{"formula": "HfZrGa2Sn4", "sg": "Cmmm", "case": "1 + 1 superlattice", "xc": "DFT-r2SCAN", "heat of formation [eV atom⁻¹]": -0.12}
{"formula": "Ta2S", "sg": "P4/nmm", "xc": "DFT (LDA)", "remark": "doubtful: it includes the strain energy of another functional's geometry", "heat of formation [eV atom⁻¹]": -0.75}
{"formula": "ZnInAsS", "sg": "R3m", "xc": "RPA@r2SCAN", "heat of formation [eV atom⁻¹]": -0.59}
{"formula": "Zn2STe", "sg": "I-42d", "xc": "PET-OMat-S (machine-learned potential)", "heat of formation [eV atom⁻¹]": -0.61}
{"formula": "CsNaZn2AsP", "sg": "Pm", "case": "2 + 2 superlattice", "xc": "DFT-PBEsol", "heat of formation [eV atom⁻¹]": -0.38}
{"formula": "Ti2AgAu", "sg": "P2/m", "case": "4 + 4 superlattice", "xc": "DFT-r2SCAN", "heat of formation [eV atom⁻¹]": -0.22}
{"formula": "SrY2Se2S2", "sg": "P2", "case": "2 + 2 superlattice", "xc": "WC", "remark": "doubtful: it includes the strain energy of another functional's geometry", "heat of formation [eV atom⁻¹]": -2.16}
{"formula": "LaIrPdSb2", "sg": "P4/nmm", "xc": "LAK", "remark": "doubtful: it includes the strain energy of another functional's geometry", "heat of formation [eV atom⁻¹]": -0.87}
{"formula": "FeCoNi2", "sg": "P4/mmm", "xc": "PET-OMat-S (machine-learned potential)", "heat of formation [eV atom⁻¹]": -0.07}
{"formula": "RuC2", "sg": "Pmmn", "xc": "revTPSS", "remark": "doubtful: it includes the strain energy of another functional's geometry", "heat of formation [eV atom⁻¹]": 0.52}
{"formula": "BaSrHgSn", "sg": "P4/mmm", "case": "1 + 1 superlattice", "xc": "PET-MAD-S 1.6 (machine-learned potential)", "heat of formation [eV atom⁻¹]": -0.73}
{"formula": "CsAuSeS", "sg": "Pmc21", "case": "2 + 2 superlattice", "xc": "r2SCAN+D4", "remark": "doubtful: it includes the strain energy of another functional's geometry", "heat of formation [eV atom⁻¹]": -0.71}